DFT results

Calculations on the B_Si-V_C associate in 4H-SiC (4H polytype, charge 0, spin 1/2, on the hexagonal site of C and the quasi-cubic site of Si, about Cs symmetry, nucleus: C with 4 Si at 1.88 Å, 1.88 Å from the atom with the most spin, mean of 2 alike) with HSE06 yield a principal ¹³C hyperfine value (smallest in size) of 8.96 MHz, a principal ¹³C hyperfine value (middle in size) of 9.19 MHz, a principal ¹³C hyperfine value (largest in size) of 19.4 MHz and a core-polarization part of the isotropic ¹³C hyperfine coupling of -2.67 MHz.